{"formula": "HfZrCrN₃", "sg": "Imm2", "xc": "PBE+rVV10L", "remark": "doubtful", "DOS within ~0.2 eV of EF [states/eV per atom]": 0.428}
{"formula": "Pb2FeNbO6", "sg": "P4/mmm", "xc": "MACE-MPA-0 (machine-learned potential)", "mean atomic volume [A^3/atom]": 13.4}
{"formula": "ReNbTe₄", "sg": "P3m1", "xc": "rev-vdW-DF2", "DOS within ~0.2 eV of EF [states/eV per atom]": 0.738, "degree of spin polarisation around EF [%]": 29.85, "largest local magnetic moment (spin contribution) [μ_B]": 0.797}
{"formula": "RbKPtI₆", "sg": "F4̄3m", "xc": "PET-OMat-S (machine-learned potential)", "mean atomic volume [A^3/atom]": 41.9}
{"formula": "LiAg₃O₂", "sg": "Pn3̄m", "xc": "MACE-MPA-0 (machine-learned potential)", "E_f [eV per atom]": -0.34}
{"formula": "defect chalcopyrite CdGa₂Te₄", "xc": "rSCAN", "effective mass of electrons [mₑ]": 0.31}
{"formula": "LaSnAlTiO₆", "sg": "F4̄3m", "case": "-1.2% uniaxial strain along [001]", "xc": "PBE", "effective mass of electrons [mₑ]": 1.13}
{"formula": "HfVW₂Si₄", "sg": "Pmm2", "xc": "AM05", "DOS within ~0.2 eV of EF [states/eV per atom]": 0.548}